Simulation summary

clean monoclinic HfO₂(001) slab, surface Hf atom (bonded to 6 O; 0.9 Å below the adsorbate-free surface's top heavy atom) beside reacted SiH4 (split into SiH3 (on Hf and O) and H (on Hf)), coverage = 0.95/nm2 / r2SCAN+rVV10 (remark: the surface is metastable, as it has a lower form; other products may be lower) / min. Hf-O bond distance 2.03 angstrom / d_max(Hf–O) 2.31 angstrom